Computed values

cobalt aluminum silicide (Co₂Al₂Si) [#164] by r2SCAN-L -> E_f -0.5 eV/atom